Ba4BiScTi4O15 (space group Cmmm) was studied in r2SCAN, where its pressure coefficient of the band gap dE_g/dP equals 12.1 meV/GPa, its theoretical ∂Eg/∂(ln V) equals -2.12 eV and its hydrostatic bulk modulus equals 175 GPa.
Ag2ZnF6 (space group P2_1/c) was studied in r2SCAN, where its electron density-of-states effective mass equals 15 mₑ, its conduction-band effective DOS at 300 K equals 1.4e+21 cm⁻³, its spacing of the two lowest conduction bands in the spin channel of the CBM equals 0.00 eV, its hole mass equals 19 mₑ, its hole density-of-states effective mass equals 19 mₑ and its effective valence band density of states (300 K) equals 2e+21 cm⁻³.